First-principles data

Formula	System	Method	Remark	Initial-state O 1s core-level shift (CLS) from the mean O binding energy in the defect-free film [eV]	O 1s BE shift (initial state only, same atom, defective minus pristine) [eV]
a-InGaZnO$_{4}$	O atom (bonded to 3 Ga; 3.29 Å from the defect) at an O vacancy (charge 0; the missing O was bonded to 1 In, 2 Ga and 1 Zn; nearest metals Ga at 1.5 Å, Ga at 1.7 Å, Zn at 2.2 Å, In at 2.4 Å and Ga at 3.5 Å)	r2SCAN	not checked against measurements; a learned potential made the glass; with the core hole its sign may differ	0.36	-0.10